{"formula": "F on N's site with added H near the interface of Si3N4 on the polar faces of GaN", "case": "1.2 Å from the Si3N4/Ga-face GaN(0001) interface (interface 1), on the GaN side", "xc": "DFT-HSE06", "remark": "one site in one model; not checked against measurements", "binding energy (positive if bound) relative to interstitial H 4.9 Å into the GaN (Fermi level at the CBM of GaN) [eV]": 1.30}
{"formula": "Ru(dmpd)2 adsorbed on Ru(0001) precovered with 7.5 O per nm²", "case": "1.59 nm² cell, dmpd: 2,4-dimethylpentadienyl", "xc": "RPBE//rev-vdW-DF2", "remark": "the same calculation in rev-vdW-DF2 missed its lab check on clean surfaces", "change in adsorption energy from the clean surface (positive if weaker) [eV]": -0.19}
{"formula": "dissociation of Al(C2H5)3* into Al(C2H5)2* and C2H5* on the Al/Co-terminated CoAl(110) surface precovered with 17.6 Co atoms per nm²", "case": "slab cell with a surface area of 0.91 nm²", "xc": "harmonic transition-state theory on optB88-vdW//rev-vdW-DF2", "remark": "the same calculation in rev-vdW-DF2 missed its lab check on clean surfaces' barriers; the barrier may be far too high, as the path may not begin at the reactant's lowest pose; the barrier may be far too high, as the top wasn't joined to the reactant; the barrier may be too low, as DFT didn't follow the whole path; no saddle, as the path falls straight to the products; may be too fast, as any rise to the separated fragments isn't counted", "log10 of the reaction probability per collision from the gas (300 °C)": 0.0}
{"formula": "a-SiO2 with 1.4 free OH/nm²", "case": "reaction Si* + GeCl4(g) → [1 Ge in Si's place]* + SiCl4(g) at a top Si atom (originally bonded to 4 O), 1.45 nm² slab cell", "xc": "r²SCAN+rVV10", "remark": "not checked against measurements; one patch of a glass that a learned potential made; the site is in a strained three-membered ring; the surface is metastable, as it has a lower form", "reaction energy of the conversion [eV]": 1.69}
{"formula": "amorphous indium gallium zinc oxide with an atomic ratio of In:Ga:Zn = 2:3:1", "case": "12 O atoms (those within 4 Å of the defect) at an O vacancy (charge +2; the missing O was bonded to 2 In, 1 Ga and 1 Zn; nearest metals In at 2.1 Å, Ga at 2.2 Å, In at 2.3 Å, Zn at 2.6 Å and In at 3.2 Å)", "xc": "DFT-r2SCAN", "remark": "not checked against measurements; a learned potential made the glass; without the cell's charged background, about 0.2 eV higher per unit of positive charge", "mean initial-state O 1s binding-energy shift (relative to the same atoms without the defect) [eV]": 0.20}
{"formula": "Al-terminated NiAl(100) slab with Sn substituted at one Al site 5.7 Å below the surface", "xc": "rev-vdW-DF2", "height of Sn above the clean surface's top atoms [Å]": -5.68, "displacement of Sn from the lattice site [Å]": 0.05, "distance from Sn to the nearest Ni [Å]": 2.57, "distance from Sn to the nearest Al [Å]": 2.92, "Bader charge of Sn [e]": 0.12, "largest displacement of a host atom [Å]": 0.13}
{"formula": "reaction ScCp2Cl* → ScCpCl* + (Cp)* on Al/Sc-terminated Al3Sc(111) precovered with 2.5 (Cp) per nm²", "case": "slab cell with a surface area of 2.03 nm²", "xc": "harmonic transition-state theory on r²SCAN+rVV10//rev-vdW-DF2", "remark": "the same calculation in rev-vdW-DF2 missed its lab check on clean surfaces' barriers; the path may rise further; a lower path may have been missed; only an estimate, as no saddle converged; may be too fast, as any rise to the separated fragments isn't counted; DFT didn't follow the whole path", "log10 of the reaction probability per collision from the gas (300 °C, if the layer doesn't block it)": -7.9}
{"formula": "Si(CH3)2(OH)–OSi(OH)3 + H3PO4·H3O⁺ (aqueous Si–O cleavage, low-k OSG cluster model)", "case": "extra explicit H2O: 3, etchant: 1 mol/L, preassociated, mechanism: associative", "xc": "ωB97M-V/SMD//B3LYP-D4", "remark": "this method missed its lab check", "Gibbs energy barrier at 25 °C (largest rise from the reactants or any minimum reached first) [kJ/mol]": 97.6, "log10 of the Eyring rate per bond in s⁻¹ (25 °C, 1 mol/L of preassociated etchant)": -4.3}
{"formula": "H-terminated Si(110) (apart from the reaction site)", "case": "band of the umbrella of GeH3 bonded to Ge (one mode per cell) at the reacting site after the step Ge2H6(g) → Ge2H5* + H* (at two bonded surface atoms (bare Si and bare Si)), 1.3 nm² per periodic cell", "xc": "DFT-PBEsol", "remark": "not checked against measurements; the product may have lower forms; rough, from few k-points", "infrared intensity (per cell, summed over both in-plane directions) [km/mol]": 210}
{"formula": "a bilayer of PtSSe (S-Pt-Se from the bottom) on PtSe2 in AbC BaC stacking", "case": "sites lettered from the bottom, anions in capitals, strained to a common lattice", "xc": "DFT (LDA)", "remark": "not checked against measurements", "theoretical band gap [eV]": 0.44}
{"formula": "Cu", "sg": "Fm-3m", "case": "Ni-C pair (Ni on Cu's site and interstitial C), 108-site supercell, 1.78 Å apart, sharing 4 host neighbours, C beside 5 Cu", "xc": "DFT-r2SCAN", "shortest C-Cu distance [Å]": 1.91}
{"formula": "zinc blende GaN co-doped with 12.5% Sr and 12.5% Sn on the cation sites", "case": "cell and ions relaxed to zero stress, single Ga36Sr6Sn6N48 SQS cell", "xc": "r²SCAN+rVV10", "remark": "not checked against measurements", "energy relative to the wurtzite phase [meV per formula unit]": 19.8}